According to LAK, YAuO2 [R-3m] has a volume per atom of 17.1 Å3/atom.
According to PET-OMAD-S (machine-learned potential), Ag2AlGaS4 [I-4] has a volume per atom of 20.8 Å3/atom.
According to PBEsol, MgHg6Se6Te [R3m] has a volume per atom of 29.4 Å3/atom.
According to vdW-DF3-opt1, Hf3ZrN4 [Cmmm] has a volume per atom of 11.6 Å3/atom.